Calculated properties

crystal; symmetry; case; theory; remark; specific surface energy [J/m^2]
ZnPd2Fe(110) surface; P4/mmm; film thickness 5.9 Å; HSE06 hybrid DFT; doubtful: it includes the strain energy of another functional's geometry; 1.35
Mg2GeSiO6(010) surface; P21/c; film thickness 10.1 Å; MS0; doubtful: it includes the strain energy of another functional's geometry; 1.39
In5PAsSb3(010) surface; Imm2; film thickness 8.9 Å; DFT (PBEsol); -; 0.46
CuPd2Ca2(100) surface; Immm; film thickness 4.2 Å; r2SCAN meta-GGA; -; 1.07
Pt4V(110) surface; I4/m; film thickness 4.3 Å; HSE06 hybrid DFT; doubtful: it includes the strain energy of another functional's geometry; 2.35
PbK2SeTe(010) surface; P21/m; film thickness 6.8 Å; DFT (PBEsol); -; 0.25
ZnPt5Ta4(101) surface; P4/mmm; film thickness 11.1 Å; HSE06 hybrid DFT; doubtful: it includes the strain energy of another functional's geometry; 2.69
CuThPO(100) surface; P4/nmm; film thickness 7.7 Å; MACE-MPA-0 (machine-learned potential); -; 1.20
Al4Ni(110) surface; I4/mmm; film thickness 3.9 Å; SOGGA; -; 1.62
GaCsP(100) surface; Immm; film thickness 7.7 Å; DFT-LDA; doubtful: it includes the strain energy of another functional's geometry; 0.77
Co2Nb(10-10) surface; P63/mmc; film thickness 12.2 Å; DFT (PBEsol); -; 2.96
InSc2N3(100) surface; P4/nmm; film thickness 9.6 Å; HSE06 hybrid DFT; -; 2.47
Pt2Pd2Sn; C2/m; (110) surface, 10.2 Å film; PET-OMat-S (machine-learned potential); -; 1.55
CdPb3SSe3(010) surface; Cm; film thickness 8.4 Å; DFT-LDA; doubtful: it includes the strain energy of another functional's geometry; 0.43
Al3AuSc2(10-10) surface; P63/mmc; film thickness 4.6 Å; PET-OMAD-S (machine-learned potential); -; 1.35
Hf2TiCrN4; I-4m2; (100) surface, 8.8 Å film; SevenNet-0 (machine-learned potential); -; 1.07
NbYAsO(100) surface; P4/nmm; film thickness 3.9 Å; r2SCAN meta-GGA; -; 1.40
PtY2Te(11-20) surface; R-3m; film thickness 4.1 Å; HSE06 hybrid DFT; doubtful: it includes the strain energy of another functional's geometry; 0.86
hexagonal Fe3Ge(10-10) surface; -; film thickness 8.8 Å; MACE-MPA-0 (machine-learned potential); -; 1.45
CuCd2GaS4; Cm; (010) surface, 5.8 Å film; HSE06 hybrid DFT; -; 0.36
Au5Cu4Ge; P4/mmm; (101) surface, 9.2 Å film; HSE06 hybrid DFT; doubtful: it includes the strain energy of another functional's geometry; 1.04
WTa2(11-20) surface; P-3m1; film thickness 9.1 Å; optB88-vdW; doubtful: it includes the strain energy of another functional's geometry; 2.79
Ir5CuAl4; P4/mmm; (110) surface, 8.4 Å film; HSE06 hybrid DFT; doubtful: it includes the strain energy of another functional's geometry; 2.49
In2IrBa(001) surface; Cmcm; film thickness 4.0 Å; HSE06 hybrid DFT; doubtful: it includes the strain energy of another functional's geometry; 0.83